Computed values

At the ωB97X-D3(BJ) level, the gas-phase SiF$_4$ + GeH$_3$ → SiF$_3$ + GeH$_3$F abstraction transition state (on the S = 1/2 spin surface) shows an absolute value of the imaginary frequency of 154 cm^-1, a length of the extra silicon-germanium bond connecting the two reaction partners of 2.78 Å, an order of the additional silicon-germanium bond between the two reacting species from Mayer analysis of 0.43, a sum of Hirshfeld charges on the atoms of the first reactant of -0.26 e and a total spin population on the atoms of the first reactant of 0.74.

According to B3LYP-D4/C-PCM, the first transition state in the aqueous cleavage of the Sn-O bond of Sn(OH)3-OIn(OH)2(H2O) (a cluster model of an oxide of In, Ga, Zn or Sn, such as IGZO or ITO) by H3PO4 (3 further explicit waters, etchant at 1 mol/L, a path on which the metal first binds the new group; at this point: Sn-O forms) has an absolute value of the imaginary frequency of 54 cm^-1 and an angle between the incoming and leaving groups at the reaction center of 56 deg.

At the ωB97X-D3(BJ) level, the transition state of the gas-phase oxygen transfer IrCl(CO)2 + N2O → IrOCl(CO)2 + N2 (triplet path) shows an absolute value of the imaginary frequency of 651 cm^-1, a length of the extra iridium-nitrogen bond connecting the two reaction partners of 2.30 Å, an order of the additional iridium-nitrogen bond between the two reacting species from Mayer analysis of 0.28, a sum of Hirshfeld charges on the atoms of the first reactant of 0.20 e and a total spin population on the atoms of the first reactant of 0.83.

At the ωB97X-D3(BJ) level, the transition state of the gas-phase protolysis Rh(CH2CHCHCH2)Cp + PH3 → Rh(CH2CHCHCH2)(PH2) + CpH (on the singlet potential energy surface) shows an absolute value of the imaginary frequency of 1223 cm^-1 and a sum of Hirshfeld charges on the atoms of the first reactant of 0.01 e.

According to ωB97X-D3(BJ), the transition state for the gas-phase protolysis reaction RuCl₃F + HF → RuCl₂F₂ + HCl (reaction path with spin multiplicity 1) (remark: spin-contaminated) has an absolute value of the imaginary frequency of 710 cm^-1, a sum of Hirshfeld charges on the atoms of the first reactant of 0.07 e and a magnitude of the net spin population on the first reactant's atoms of 0.02.

According to ωB97X-V, the transition state of the gas-phase ligand exchange RuHF4 + AlH3 → RuH2F3 + AlH2F (quartet path) has an absolute value of the imaginary frequency of 174 cm^-1, a length of the extra ruthenium-aluminum bond connecting the two reaction partners of 3.06 Å, an order of the additional ruthenium-aluminum bond between the two reacting species from Mayer analysis of 0.16, a sum of Hirshfeld charges on the atoms of the first reactant of -0.06 e and a total spin population on the atoms of the first reactant of 2.80.

According to ωB97X-D3(BJ), the gas-phase TS for protolytic formation of Al(CH$_3$)I$_2$ from Al(CH$_3$)$_2$I and HI with release of CH$_4$ (on the singlet potential energy surface) has an absolute value of the imaginary frequency of 692 cm^-1, a length of the extra aluminum-hydrogen bond connecting the two reaction partners of 1.93 Å, an order of the additional aluminum-hydrogen bond between the two reacting species from Mayer analysis of 0.13 and a sum of Hirshfeld charges on the atoms of the first reactant of -0.08 e.

At the ωB97X-D3(BJ) level, the transition state of the gas-phase protolysis Ir(CH3O)2F4 + CH3OH → Ir(CH3O)3F3 + HF (quartet path) shows an absolute value of the imaginary frequency of 144 cm^-1, a sum of Hirshfeld charges on the atoms of the first reactant of -0.29 e and a total spin population on the atoms of the first reactant of 2.00.